Simulation summary

Lu5Pd2Bi in I4/mcm / r2SCAN / V/N 24.3 Å3/atom
PZT 80/20 in Cm, monoclinic / HSE06 / V/N 14.3 Å3/atom
CsInF3 in Fm-3m / r2SCAN / V/N 20.7 Å3/atom
Ba<sub>3</sub>Ho<sub>2</sub>O<sub>6</sub> in I4/mmm, tetragonal / r2SCAN / V/N 18.5 Å3/atom
Sc3Cu3Sb4 in I-43d / r2SCAN / V/N 20.0 Å3/atom
ThPtGa in P-62m / r2SCAN / V/N 21.2 Å3/atom
Cs<sub>2</sub>Te<sub>3</sub> in Cmc2<sub>1</sub>, orthorhombic / r2SCAN+rVV10 / V/N 44.8 Å3/atom
ZrTiSi2 in Pmn21 / PBEsol / V/N 15.9 Å3/atom
GdZnGaGe2 in P3m1 / r2SCAN / V/N 20.8 Å3/atom
Cu24SbP7Se16S16 in Cm / r2SCANh / V/N 19.0 Å3/atom
ZnIn2GeN4 in I-42m / r2SCAN / V/N 13.4 Å3/atom
ZrSnO3 in R-3 / r2SCAN+rVV10 / V/N 17.3 Å3/atom